Simulation summary

Within DFT-HSE06, a carbon atom occupying an aluminum lattice site (C_Al) in AlN (remark: a charge may not be stable; this method missed its lab check on levels) is found to have an emission linewidth at 300 K for hole capture by the 0 charge state of 0.81 eV.
Within DD-RSH-CAM, a tungsten interstitial defect (Wᵢ) in 3C-SiC in F4̄3m (remark: a lower state may be missing; this method missed its lab check on levels) is found to have a photoluminescence linewidth at 300 K for recombination of a conduction-band electron with the defect in charge state +2 of 0.40 eV.